{"compound": "InAl2B2As5", "space_group": "R3m", "system": "Sn substituting for As (site 3 of 5), 1 in 15", "method": "r2SCAN meta-GGA", "lattice constant a [Å]": 3.821, "lattice constant c [Å]": 48.75, "mean distance from the doped site to its nearest neighbour [Å]": 2.220, "change in volume per atom [%]": 1.496}
{"compound": "RhNiCu₂", "space_group": "#119", "system": "(100) slab, 7.3 Å slab", "method": "DFT-LDA", "remark": "doubtful: it includes the strain energy of another functional's geometry", "surface energy [J/m²]": 2.6}
{"compound": "Ca₃Pd₈Au", "space_group": "#8", "system": "neutral Pd vacancy (V(Pd)) (site 1 of 4), cell size N_atoms = 36", "method": "rev-vdW-DF2", "density of states within about 0.4 eV of the Fermi level [states/eV per atom]": 0.584}
{"compound": "ordered Rb₀.₅K₂.₅As", "space_group": "#156", "system": "(11-20) slab, 5.8 Å slab", "method": "DFT-LDA", "electron affinity [eV]": 2.1}
{"compound": "Cs₂MoCl₄Br₂", "space_group": "#139", "system": "Ba replacing Cs (Ba(Cs)), 1/8 substitution", "method": "r2SCANh", "calculated widest gap near the Fermi level [eV]": 1.300, "net spin moment of the cell [μB]": 9, "largest spin moment on one atom [μB]": 1.737}
{"compound": "MgB", "space_group": "#166", "system": "(11-20) slab, 6.2 Å slab", "method": "HSE06 hybrid DFT", "work function [eV]": 4.1}
{"compound": "HfTiCu", "space_group": "#129", "system": "(110) slab, 8.6 Å slab", "method": "HSE06 hybrid DFT", "work function [eV]": 4.1}
{"compound": "Mg₉In₂Sn", "space_group": "#123", "system": "neutral Mg vacancy (V(Mg)) (site 4 of 4), 24-site supercell, all Δμ = 0 relative to the elemental phases", "method": "DFT (PBEsol)", "formation energy [eV]": 0.8}
{"compound": "V3Se4", "space_group": "C2/m", "system": "(010) surface, 8.3 Å film", "method": "HSEsol", "remark": "not the ground state; doubtful: it includes the strain energy of another functional's geometry", "surface energy [J/m²]": 0.6}
{"compound": "Zr₅Mo", "space_group": "#123", "system": "(101) slab, 9.5 Å slab", "method": "r2SCAN+SOC", "density of states within about 0.2 eV of the Fermi level [states/eV per atom]": 1.402}
{"compound": "TlCuF₃", "space_group": "#140", "system": "(100) slab, 5.9 Å slab", "method": "DFT (PBEsol)", "calculated band gap [eV]": 0.0}
{"compound": "Mg₂Zn₅CdSe₈", "space_group": "#1", "system": "dopants close together", "method": "r2SCAN+D4", "interaction energy of the pair (negative for attraction) [eV]": -0.059}
{"compound": "TiWB₂", "space_group": "#26", "system": "(010) slab, 4.5 Å slab", "method": "HISS", "remark": "doubtful: it includes the strain energy of another functional's geometry", "surface energy [J/m²]": 4.4}
{"compound": "NbNiSi", "space_group": "#129", "system": "In replacing Si (In(Si)), 1/8 substitution", "method": "r2SCAN+rVV10", "substitution energy [eV]": 3.0}
{"compound": "Cs₂KRhF₆", "space_group": "#225", "system": "neutral Cs vacancy (V(Cs)), cell size N_atoms = 40", "method": "r2SCAN meta-GGA", "net spin moment of the cell [μB]": 1, "largest spin moment on one atom [μB]": 0.168}
{"compound": "Pt₄Co", "space_group": "#87", "method": "EAM (force field)", "volume [Å³ per atom]": 14}
{"compound": "WFePt₂", "space_group": "#123", "system": "Mo replacing W (Mo(W)), 1/8 substitution", "method": "r2SCAN meta-GGA", "remark": "doubtful: it includes the strain energy of another functional's geometry", "substitution energy [eV]": -0.2}
{"compound": "MgLa2Al7", "space_group": "P-4m2", "system": "Ga substituting for Al (site 1 of 5), 1 in 28", "method": "DFT (PBEsol)", "substitution energy [eV]": -0.2}
{"compound": "Li2MnBr2Cl2", "space_group": "Pmm2", "method": "SCAN", "magnetic moment [μB per atom]": 0.7}
{"compound": "Fe₄Co", "space_group": "#164", "system": "(0001) slab, 19.2 Å slab", "method": "DFT (PBEsol)", "mean distance to the nearest neighbour [Å]": 2.350, "distance between the film's outermost nuclei [Å]": 17.22, "shortest distance between two atoms [Å]": 2.323}
{"compound": "SrMg₂PtIn", "space_group": "#107", "system": "Ag replacing In (Ag(In)), 1/5 substitution", "method": "HSE06 hybrid DFT", "substitution energy [eV]": 0.2}
{"compound": "FeCo₄Ni₄", "space_group": "#139", "system": "(001) slab, 6.9 Å slab", "method": "DFT (PBEsol)", "surface energy [J/m²]": 2.8}
{"compound": "Pt₅PdSe₁₂", "space_group": "#12", "system": "As replacing Se (As(Se)) (site 4 of 4), 1/24 substitution", "method": "HSE06+D3(BJ)", "remark": "doubtful: it includes the strain energy of another functional's geometry", "substitution energy [eV]": 0.4}
{"compound": "LaPdZnGe₂", "space_group": "#119", "system": "(100) slab, 6.3 Å slab", "method": "HSE06 hybrid DFT", "calculated band gap [eV]": 0.0}
{"compound": "Ta4Pt5Zn", "space_group": "P4/mmm", "system": "(101) surface, 11.1 Å film", "method": "HISS", "work function [eV]": 4.4}
{"compound": "ZrSn₄S₁₀", "space_group": "#12", "system": "freestanding sheet, 1 ML", "method": "EV93", "hole mass (harmonic mean over directions) [m_e]": 0.421}
{"compound": "Au₄In₃SnSb₄", "space_group": "#8", "method": "r2SCAN meta-GGA", "density of states within about 0.4 eV of the Fermi level [states/eV per atom]": 0.341}
{"compound": "Rb2Ba3Cu2Sb2S10", "space_group": "C2/m", "system": "neutral H interstitial, 38-atom cell", "method": "HSE06 hybrid DFT", "calculated widest gap near the Fermi level [eV]": 1.799, "calculated gap between filled and empty levels [eV]": 0.346, "net spin moment of the cell [μB]": 1, "largest spin moment on one atom [μB]": 0.181}
{"compound": "Sr2Pd", "space_group": "I4/mcm", "system": "(100) surface, 11.1 Å film", "method": "r2SCAN meta-GGA", "work function [eV]": 2.4}
{"compound": "Cu₄In₄Te₃SeS₄", "space_group": "#1", "method": "r2SCAN meta-GGA", "volume [Å³ per atom]": 25}
{"compound": "Mg4Au2In", "space_group": "R-3m", "system": "(10-11) surface, 7.9 Å film", "method": "r2SCAN+SOC", "work function [eV]": 3.5}
{"compound": "Ge₄P₇N", "space_group": "#146", "method": "TASK", "density of states within about 0.4 eV of the Fermi level [states/eV per atom]": 0.185}